DFT results

| compound | symmetry | case | method | result |
|---|---|---|---|---|
| ScBiO3 | P63/mmc | - | DFT-PBEsol | density 6.664 g/cm³; mean distance to the nearest neighbour 2.226 Å; lattice constant a 3.686 Å; lattice constant c 12.79 Å; mean distance from the Bi site to its 5 nearest neighbours 2.216 Å |
| Ni3Co3Al2 | P-6m2 | on the lattice of Ir3Co3Al2 | DFT (LDA) | density of states within about 0.2 eV of the Fermi level 1.566 states/eV per atom; spin polarisation near the Fermi level -78.55 %; largest spin moment on one atom 1.166 μB |
| Zr6CN5 | C2/m | - | DFT-PBE | shortest distance from C to its first shell of neighbours 2.285 Å; longest distance from C to its first shell of neighbours 2.308 Å |
| LaTiFe4Si4 | C2/m | +3% uniaxial deformation along [010] | BLYP | density of states within about 0.2 eV of the Fermi level 0.835 states/eV per atom |